| Crystal | Case | Theory | Remark | Result |
|---|---|---|---|---|
| hydrogenated amorphous silicon nitride (a-SiN:H, 20 at.% H, Si44N62H26 supercell) | reaction Si-H + HBr → Si-Br + H2 of one molecule with one Si-H bond, at one 1.48 Å bond picked for a low transition state, with the attacked Si bonded to H at 1.48, N at 1.72, N at 1.73 and N at 1.75 Å, and the leaving H to 1 Si, at the transition state | r2SCAN+rVV10 | the glass is a bond-switching model | net Bader charge of the silicon atom under attack 2.94 e; leaving H Bader charge -0.03 e; Bader charge of the bromine from the molecule -0.70 e; net Bader charge on the transferring H 0.00 e |
| amorphous hydrogenated silicon carbonitride (a-SiCN:H) containing 39 at.% hydrogen (Si36N22C28H54 model) | reaction Si-CH3 + NH3 → Si-NH2 + CH4 of one molecule with one Si-CH3 bond, at one 1.87 Å bond picked for a low transition state, with the attacked Si bonded to 2 N and 2 C, and the leaving C to 3 H and 1 Si at angles of 109°, 110° and 114° to the bond, before the molecule comes | r2SCAN+rVV10 | the glass is a bond-switching model | net Bader charge of the silicon atom under attack 2.90 e; leaving C Bader charge -0.70 e |
| hydrogenated amorphous silicon carbide (a-SiC:H, 42 at.% H, Si40C44H60 cell) | reaction Si-CH3 + HF → Si-F + CH4 of one molecule with one Si-CH3 bond, at one 1.85 Å bond picked for a low transition state, with the attacked Si bonded to 4 C, and the leaving C to 3 H and 1 Si at angles of 105°, 111° and 116° to the bond, in the product | r2SCAN+rVV10 | the glass is a bond-switching model | net Bader charge of the silicon atom under attack 2.92 e; Bader charge of the fluorine from the molecule -0.87 e |
| silicon-rich hydrogenated amorphous silicon nitride (SiN:H) with 13% H (modelled as Si52N56H16) | reaction Si-N + H2O → Si-OH + H-N of one molecule with one Si-N bond, at one 1.71 Å bond picked as typical, with the attacked Si bonded to 4 N, and the leaving N to 3 Si at angles of 105° and 117° to the bond, with the molecule beside it, before it reacts | r2SCAN+rVV10 | the glass is a bond-switching model | net Bader charge of the silicon atom under attack 3.08 e; leaving N Bader charge -2.31 e; Bader charge of the oxygen from the molecule -1.28 e; net Bader charge on the transferring H 0.62 e |
| amorphous silicon oxycarbide with 9% C and no H (modelled as Si42C10O64) | reaction Si-C + H2O → Si-OH + H-C of one molecule with one Si-C bond, at one 1.94 Å bond picked for a low transition state, with the attacked Si bonded to 3 O and 1 C, and the leaving C to 4 Si at angles of 106°, 110° and 114° to the bond, before the molecule comes | r2SCAN+rVV10 | the glass is a bond-switching model | net Bader charge of the silicon atom under attack 3.09 e; leaving C Bader charge -2.74 e |
| amorphous Si3N4 | reaction Si-N + NH3 → Si-NH2 + H-N of one molecule with one Si-N bond, at one 1.84 Å bond picked as typical, with the attacked Si bonded to 4 N, and the leaving N to 3 Si at angles of 102° and 118° to the bond, with the molecule beside it, before it reacts | r2SCAN+rVV10 | a learned potential made the glass; other bonds change too; the molecule is no longer intact at the start | net Bader charge of the silicon atom under attack 3.09 e; leaving N Bader charge -2.21 e; Bader charge of the nitrogen from the molecule -1.57 e; net Bader charge on the transferring H 0.50 e |
| a-SiOCN (11 at.% H, Si40O40N18C10H14 supercell) | reaction Si-N + H2O → Si-OH + H-N of one molecule with one Si-N bond, at one 1.68 Å bond picked for a low transition state, with the attacked Si bonded to 3 O and 1 N, and the leaving N to 1 H and 2 Si at angles of 118° and 125° to the bond, in the product | r2SCAN+rVV10 | the glass is a bond-switching model; the attacked bond doesn't fully break | net Bader charge of the silicon atom under attack 3.24 e; leaving N Bader charge -1.69 e; Bader charge of the oxygen from the molecule -1.42 e; net Bader charge on the transferring H 0.46 e |
| amorphous Si4O5N2 | reaction Si-N + HF → Si-F + H-N of one molecule with one Si-N bond, at one 1.62 Å bond picked for a low transition state, with the attacked Si bonded to 4 N, and the leaving N to 2 Si at an angle of 142° to the bond, in the product | r2SCAN+rVV10 | a learned potential made the glass; the attacked bond doesn't fully break | net Bader charge of the silicon atom under attack 3.15 e; leaving N Bader charge -1.95 e; Bader charge of the fluorine from the molecule -0.86 e; net Bader charge on the transferring H 0.44 e |
| organosilicate glass (SiCOH) with one methyl group to each Si (modelled as Si22C22O33H66) | reaction Si-CH3 + HCl → Si-Cl + CH4 of one molecule with one Si-CH3 bond, at one 1.84 Å bond picked as typical, with the attacked Si bonded to 3 O and 1 C, and the leaving C to 3 H and 1 Si at angles of 110°, 111° and 112° to the bond, with the molecule beside it, before it reacts | r2SCAN+rVV10 | the glass is a bond-switching model | net Bader charge of the silicon atom under attack 3.16 e; leaving C Bader charge -0.73 e; Bader charge of the chlorine from the molecule -0.36 e; net Bader charge on the transferring H 0.35 e |
| a-SiOₓ (x = 1.5, Si44O66 model) | reaction Si-O + HF → Si-F + H-O of one molecule with one Si-O bond, at one 1.65 Å bond picked for a low product, with the attacked Si bonded to 2 O and 2 Si, and the leaving O to 2 Si at an angle of 153° to the bond, at the transition state | r2SCAN+rVV10 | the glass is a bond-switching model | net Bader charge of the silicon atom under attack 1.76 e; leaving O Bader charge -1.56 e; Bader charge of the fluorine from the molecule -0.81 e; net Bader charge on the transferring H 0.68 e |
| F-doped silicon oxide (SiOF) with 7 at.% F (amorphous Si36F8O68 model) | reaction Si-F + HBr → Si-Br + HF of one molecule with one Si-F bond, at one 1.58 Å bond picked for a low product, with the attacked Si bonded to 1 F and 3 O, and the leaving F to 1 Si, at the transition state | r2SCAN+rVV10 | the glass is a bond-switching model | net Bader charge of the silicon atom under attack 3.18 e; leaving F Bader charge -0.80 e; Bader charge of the bromine from the molecule -0.43 e; net Bader charge on the transferring H 0.48 e |
| amorphous SiO2 with one OH group to six Si (modelled as Si36O75H6) | reaction Si-O + H2O → Si-OH + H-O of one molecule with one Si-O bond, at one 1.62 Å bond picked as typical, with the attacked Si bonded to 4 O, and the leaving O to 2 Si at an angle of 131° to the bond, before the molecule comes | r2SCAN+rVV10 | the glass is a bond-switching model | net Bader charge of the silicon atom under attack 3.27 e; leaving O Bader charge -1.63 e |
| methyl-terminated OSG (SiCOH) with Me/Si ≈ 0.67 (Si27C18O45H54 cell) | reaction Si-O + H2S → Si-SH + H-O of one molecule with one Si-O bond, at one 1.64 Å bond picked for a low product, with the attacked Si bonded to 3 O and 1 C, and the leaving O to 2 Si at an angle of 134° to the bond, at the transition state | r2SCAN+rVV10 | the glass is a bond-switching model | net Bader charge of the silicon atom under attack 2.98 e; leaving O Bader charge -1.54 e; Bader charge of the sulfur from the molecule -0.52 e; net Bader charge on the transferring H 0.59 e |
| amorphous H12Si108 (a-Si:H, 10 at.% H) | reaction Si-H + HF → Si-F + H2 of one molecule with one Si-H bond, at one 1.5 Å bond picked for a low product, with the attacked Si bonded to 1 H and 3 Si, and the leaving H to 1 Si, at the transition state | r2SCAN+rVV10 | a learned potential made the glass | net Bader charge of the silicon atom under attack 0.53 e; leaving H Bader charge -0.50 e; Bader charge of the fluorine from the molecule -0.77 e; net Bader charge on the transferring H 0.46 e |
| non-crystalline Al2SiO5 | reaction Si-O + H2O → Si-OH + H-O of one molecule with one Si-O bond, at one 1.61 Å bond picked for a low transition state, with the attacked Si bonded to 4 O, and the leaving O to 1 Si and 1 Al at an angle of 122° to the bond, with the molecule beside it, before it reacts | r2SCAN+rVV10 | a learned potential made the glass; other bonds change too | net Bader charge of the silicon atom under attack 3.23 e; leaving O Bader charge -1.62 e; Bader charge of the oxygen from the molecule -1.39 e; net Bader charge on the transferring H 0.68 e |
| non-crystalline MgSiO3 | reaction Si-O + H2O → Si-OH + H-O of one molecule with one Si-O bond, after reaction at a typical 1.62 Å bond between the Si under attack (4 O neighbors) and the leaving O (2 Si neighbors, bond angle 122°) | r2SCAN+rVV10 | a learned potential made the glass; other bonds change too; the attacked bond doesn't fully break | net Bader charge of the silicon atom under attack 3.23 e; leaving O Bader charge -1.55 e; Bader charge of the oxygen from the molecule -1.45 e; net Bader charge on the transferring H 0.68 e |
| organosilicate glass (SiCOH) with CH3/Si = 1/3 (Si30C10O55H30 model) | reaction Si-O + HCl → Si-Cl + H-O of one molecule with one Si-O bond, TS for attack on Si with 4 O ligands, at one bond of length 1.62 Å selected for a low transition state, leaving O attached to 2 Si at 122° relative to the bond | r2SCAN+rVV10 | the glass is a bond-switching model | net Bader charge of the silicon atom under attack 3.21 e; leaving O Bader charge -1.55 e; Bader charge of the chlorine from the molecule -0.66 e; net Bader charge on the transferring H 0.61 e |
| amorphous hydrogenated silicon carbonitride (a-SiCN:H) containing 21 at.% hydrogen (Si46N32C26H28 model) | reaction Si-N + HF → Si-F + H-N of one molecule with one Si-N bond, at one 1.77 Å bond picked for a low transition state, with the attacked Si bonded to 1 H and 3 N, and the leaving N to 3 Si at angles of 113° and 116° to the bond, in the product | r2SCAN+rVV10 | the glass is a bond-switching model | net Bader charge of the silicon atom under attack 3.04 e; leaving N Bader charge -1.95 e; Bader charge of the fluorine from the molecule -0.88 e; net Bader charge on the transferring H 0.42 e |
| non-crystalline Si2N2O | reaction Si-O + NH3 → Si-NH2 + H-O of one molecule with one Si-O bond, reactant complex, for one Si–O bond (1.63 Å, Si–O–Si angle 122°) chosen for a low-lying TS, with 3 O and 1 N around the attacked Si and 2 Si around the leaving O | r2SCAN+rVV10 | a learned potential made the glass | net Bader charge of the silicon atom under attack 3.20 e; leaving O Bader charge -1.63 e; Bader charge of the nitrogen from the molecule -1.42 e; net Bader charge on the transferring H 0.47 e |
| amorphous ZrSiO4 | reaction Si-O + H2O → Si-OH + H-O of one molecule with one Si-O bond, at one 1.58 Å bond picked as typical, with the attacked Si bonded to 4 O, and the leaving O to 1 Si and 1 Zr at an angle of 140° to the bond, at the transition state | r2SCAN+rVV10 | a learned potential made the glass; other bonds change too; the attacked bond doesn't fully break | net Bader charge of the silicon atom under attack 3.24 e; leaving O Bader charge -1.42 e; Bader charge of the oxygen from the molecule -1.41 e; net Bader charge on the transferring H 0.63 e |
| a-SiBCN (8 at.% H, Si28B24N54C8H10 supercell) | reaction Si-C + HBr → Si-Br + H-C of one molecule with one Si-C bond, at one 1.77 Å bond picked for a low product, with the attacked Si bonded to 2 N and 1 C, and the leaving C to 1 B and 2 Si at angles of 110° and 117° to the bond, in the product | r2SCAN+rVV10 | the glass is a bond-switching model; other bonds change too; the molecule splits at another bond first; the attacked bond doesn't fully break | net Bader charge of the silicon atom under attack 2.87 e; leaving C Bader charge -2.06 e; Bader charge of the bromine from the molecule -0.70 e; net Bader charge on the transferring H 0.07 e |
| non-crystalline Hf2Si2O5N2 | reaction Si-O + H2O → Si-OH + H-O of one molecule with one Si-O bond, at one 1.64 Å bond picked for a low transition state, with the attacked Si bonded to 3 O and 1 N, and the leaving O to 1 Si and 2 Hf at angles of 90° and 138° to the bond, with the molecule beside it, before it reacts | r2SCAN+rVV10 | a learned potential made the glass; other bonds change too | net Bader charge of the silicon atom under attack 3.18 e; leaving O Bader charge -1.53 e; Bader charge of the oxygen from the molecule -1.38 e; net Bader charge on the transferring H 0.65 e |
| Si32C16O48H32 model of organosilicate glass (SiCOH) in which one bridge in four is CH2 | reaction Si-C + HF → Si-F + H-C of one molecule with one Si-C bond, at one 1.86 Å bond picked for a low transition state, with the attacked Si bonded to 2 O and 2 C, and the leaving C to 2 H and 2 Si at angles of 105°, 106° and 126° to the bond, before the molecule comes | r2SCAN+rVV10 | the glass is a bond-switching model | net Bader charge of the silicon atom under attack 3.04 e; leaving C Bader charge -1.46 e |
| non-crystalline SiO2 of normal mass density from a bond-switching simulation | reaction Si-O + H2O → Si-OH + H-O of one molecule with one Si-O bond, TS, one representative site with initial d(Si–O) = 1.61 Å and ∠Si–O–Si = 166°, attacked Si neighbors 4 O, leaving O neighbors 2 Si | r2SCAN+rVV10 | the glass is a bond-switching model; the highest of 2 saddles; the attacked bond doesn't fully break; a higher saddle may lie on the way | net Bader charge of the silicon atom under attack 3.24 e; leaving O Bader charge -1.50 e; Bader charge of the oxygen from the molecule -1.41 e; net Bader charge on the transferring H 0.68 e |